When the zinc blende InP(1 1 0) surface (F-43m) (12.5 Å film) is calculated with HSE06@PBE, the computed direct band gap is 1.780 eV. Measurements on bulk InP (zinc-blende, F-43m) find a band gap of 1.29 eV.